Formula	Symmetry	Method	Result
Y2CoAu	P4/mmm, no. 123	DFT-r2SCAN	interband part of Im ε(ω) at a photon energy of 0.5 eV 34; interband part of Im ε(ω) at a photon energy of 0.75 eV 24; interband part of Im ε(ω) at a photon energy of 1 eV 36; interband part of Im ε(ω) at a photon energy of 1.25 eV 18; interband part of Im ε(ω) at a photon energy of 1.5 eV 14; interband part of Im ε(ω) at a photon energy of 2 eV 13
FrK2As	Fm-3m, no. 225	r2SCAN+rVV10	E above hull 6 meV/atom; theoretical density 4.39 g/cc; spin-orbit-corrected formation energy per atom -0.440 eV per atom
Sc2NiPt2Zn	Ibam, no. 72	DFT-r2SCAN	density of states at the Fermi level 0.37 per eV per atom
GdAuAs2	Pnma, no. 62	DFT-r2SCAN	density of states at the Fermi level 0.10 per eV per atom